First-principles data

Compound  Symmetry  Functional  Highest polar LO phonon frequency [cm⁻¹]
Ga2(SeO4)3  R-3  r2SCAN  1009
LiZnPS4  I-4  r2SCAN  585
calcium oxalate  Pmna  r2SCAN  1735
NbP₂Se₆  P1  r²SCAN+rVV10 and HSE06  499
lithium dihydrogen phosphite  Pna2₁  r2SCAN  2757
zinc tungsten fluoride (ZnWF₆)  R-3  r²SCAN+U and HSE06  638
cadmium zinc telluride (CdZnTe₂)  P3m1  r²SCAN and r²SCAN+rVV10  196
O₈Si₂V₃  Pc  r²SCAN+U and HSE06  1060
Sr2ZnGe2O7  P-421m  r2SCAN  863
B₂FO₄Sb  P3₂  r2SCAN  1171
Cu₃NiO₉P₂  P2₁/c  r²SCAN+U and HSE06  1169
BO₄V  I-4  r2SCAN  1129